Calculations on nitrogen trapped by the niobium vacancy in tetragonal Al3Nb [I4/mmm, no. 139] with r2SCAN (remark: not checked against measurements) yield a log10 of the vacancy concentration per host atom required to trap 50% of the N at 100 °C of -19.0, a log10 of the vacancy concentration per host atom required to trap 50% of the N at 400 °C of -10.9 and a log10 of the vacancy concentration per host atom required to trap 50% of the N at 800 °C of -7.1.

With RPBE on rescaled r²SCAN geometries, we obtain for nitrogen trapped by the carbon vacancy in trigonal W2C [P-31m, no. 162] (energetically most favorable C site) (remark: not checked against measurements; the lowest interstitial has a host atom off its site, which may take a high barrier to reach; in the undisturbed crystal it would dissolve less, bind to vacancies more strongly and perhaps move faster; includes the vacancy's move to another kind of site) a log10 of the vacancy concentration per host atom required to trap 50% of the N at 100 °C of -14.6, a log10 of the vacancy concentration per host atom required to trap 50% of the N at 400 °C of -7.9 and a log10 of the vacancy concentration per host atom required to trap 50% of the N at 800 °C of -4.8.

With PBEsol on rescaled r²SCAN geometries, we obtain for N trapped at a vacancy of C in V2AlC [P63/mmc] (remark: not checked against measurements) a log10 of the vacancy concentration per host atom required to trap 50% of the N at 100 °C of -44.9, a log10 of the vacancy concentration per host atom required to trap 50% of the N at 400 °C of -25.2 and a log10 of the vacancy concentration per host atom required to trap 50% of the N at 800 °C of -16.0.

With r²SCAN+rVV10 on rescaled r²SCAN geometries, we obtain for nitrogen trapped by the silicon vacancy in hexagonal VSi2 [P6222, no. 180] (remark: not checked against measurements) a log10 of the vacancy concentration per host atom required to trap 50% of the N at 100 °C of -20.7, a log10 of the vacancy concentration per host atom required to trap 50% of the N at 400 °C of -11.8 and a log10 of the vacancy concentration per host atom required to trap 50% of the N at 800 °C of -7.7.